| formula | system | functional | electron band mass [m_0] |
|---|---|---|---|
| ZrSSe | sheet, on the lattice of SnSSe | DFT-PBE | 0.48 |